Within r2SCAN, the (10$\bar{1}$4) facet of CuLiSb$_{2}$Te$_{4}$ (space group R3m) is found to have a surface formation energy of 0.24 J m⁻².
Within r2SCAN, the (121) surface of NdCrB4 (space group Pbam) is found to have a surface formation energy of 2.53 J m⁻².
Within r2SCAN+rVV10, the (11$\bar{2}$2) facet of SnAl$_{3}$KP$_{4}$ (space group P3m1) (remark: may be polar) is found to have a surface formation energy of 1.02 J m⁻².
Within r2SCAN, the (013) facet of AlMg$_{2}$Y$_{2}$LiB$_{12}$ (space group Pmm2) is found to have a surface formation energy of 1.92 J m⁻².
Within r2SCAN, the (011) surface of Cs2WO3(TeO3) (space group Pnma) is found to have a surface formation energy of 0.23 J m⁻².
Within r2SCAN, the (20$\bar{1}$) facet of TcZr$_{8}$ (space group C2/m) is found to have a surface formation energy of 1.70 J m⁻².
Within r2SCAN+rVV10, the (10$\bar{1}$0) facet of MgBa$_{3}$Te$_{2}$S$_{3}$ (space group P6$_{3}$/m) is found to have a surface formation energy of 0.38 J m⁻².
Within r2SCAN+D4, the (20$\bar{2}$1) facet of CdS$_{2}$ (space group P6$_{3}$/mmc) (remark: perhaps lowered by a distortion) is found to have a surface formation energy of 0.27 J m⁻².
The (01$\bar{1}$2) facet of Co$_{4}$YLu (space group P$\bar{3}$m1) was studied in r2SCAN, where its surface formation energy equals 1.61 J m⁻².
The (100) facet of Ga$_{3}$GeSbAs$_{2}$ (space group Imm2) was studied in r2SCAN, where its surface formation energy equals 0.72 J m⁻².
The (10-14) surface of Ca2PtInGaAs3 (space group P-6m2) was studied in r2SCAN+rVV10, where its surface formation energy equals 1.01 J m⁻².
Within r2SCAN+U, the (011) surface of SrLaMnNbO6 (space group Pc) (remark: may be polar) is found to have a surface formation energy of 1.23 J m⁻².
The (02-27) surface of Nb3Mo4 (space group R-3m) was studied in r2SCAN, where its surface formation energy equals 3.31 J m⁻².
Within r2SCAN, the (01$\bar{1}$4) facet of Be$_{2}$ZnSe$_{3}$ (space group P3m1) is found to have a surface formation energy of 0.46 J m⁻².
Within r2SCAN+rVV10, the (211) surface of CdGa2SnP4 (space group P-42m) is found to have a surface formation energy of 0.99 J m⁻².
The (100) facet of Ag$_{3}$Sc (space group I4/mmm) was studied in r2SCAN, where its surface formation energy equals 1.22 J m⁻².
The (311) facet of gallium arsenide (GaAs) was studied in r2SCAN, where its surface formation energy equals 0.90 J m⁻². As measured, GaAs (F-43m) has a surface energy of 0.73 J/m² (single crystal, (110) face, indentation bend fracture).
The (0001) facet of Al$_{7}$Mg$_{4}$YC$_{8}$ (space group P3m1) was studied in r2SCAN, where its surface formation energy equals 1.40 J m⁻².
Within r2SCAN, the (01$\bar{1}$3) facet of K$_{2}$GeH$_{3}$ (space group P3m1) (remark: perhaps lowered by a distortion) is found to have a surface formation energy of 0.14 J m⁻².
The (100) facet of SnBaGe (space group Pnma) was studied in r2SCAN, where its surface formation energy equals 0.44 J m⁻².
Within r2SCAN, the (213) facet of CoFe$_{2}$ (space group I4/mmm) is found to have a surface formation energy of 2.90 J m⁻².
Within r2SCAN+rVV10, the (0001) facet of BeBCN$_{3}$ (space group P1) is found to have a surface formation energy of 0.21 J m⁻².
The (010) surface of Li2ZnBr4 (space group Pnma) was studied in r2SCAN+rVV10, where its surface formation energy equals 0.27 J m⁻².
The (110) facet of chalcopyrite BeCN$_{2}$ (space group I$\bar{4}$2d) was studied in r2SCAN, where its surface formation energy equals 1.82 J m⁻².
Within PBEsol, the (110) facet of Mo$_{3}$V$_{2}$H (space group I$\bar{4}$m2) is found to have a surface formation energy of 3.00 J m⁻².
The (011) facet of MgBa$_{2}$AsP (space group Cmc2$_{1}$) was studied in r2SCAN+rVV10, where its surface formation energy equals 0.71 J m⁻².
Within r2SCAN, the (310) facet of Pt$_{4}$TiHf$_{3}$ (space group Im$\bar{3}$m) (remark: perhaps lowered by a distortion) is found to have a surface formation energy of 1.70 J m⁻².
The (110) facet of TiPtBa$_{2}$O$_{6}$ (space group Fm$\bar{3}$m) was studied in r2SCAN, where its surface formation energy equals 1.45 J m⁻².
Within r2SCAN+rVV10, the (10$\bar{1}$7) facet of MgLi$_{4}$Te$_{3}$ (space group R$\bar{3}$m) is found to have a surface formation energy of 0.42 J m⁻².
Within r2SCAN+rVV10, the (01$\bar{1}$2) facet of cinnabar-type mercury selenide is found to have a surface formation energy of 0.36 J m⁻².
The (001) facet of Na$_{7}$SBr$_{2}$ (space group P4/mmm) was studied in r2SCAN+rVV10, where its surface formation energy equals 0.05 J m⁻².
Within r2SCAN, the (001) surface of Ag2Hg3Ga2S2Cl6 (space group P-1) is found to have a surface formation energy of 0.14 J m⁻².